compound  case  method  remark  mass-weighted displacement ΔQ between the charge states (+1/0) [amu^½ Å]
O-vacancy defect near the interface between GeO₂ and Ge(001)  layer: amorphous GeO₂, distance from interface 2: 4.9 Å, bonded atoms: 2 Ge  HSE06  one site in one model; one charge is only metastable; not converged with the cell's size; this method missed its lab check  5.0